Computed values

rev-vdW-DF2 predicts that Hf(NH)F₄(ads) → HfF₄(ads) + NH(ads) on mixed-terminated (Hf/N) HfN(100) has a length of the breaking Hf-N bond in the transition state of 3.02 angstrom, an imaginary frequency of the transition state (magnitude, rigid slab) of 100 cm⁻¹, a Bader charge on the adsorbate in the transition state (net) of -1.69 e and an E_ZPE(TS) − E_ZPE(IS) of -0.02 eV.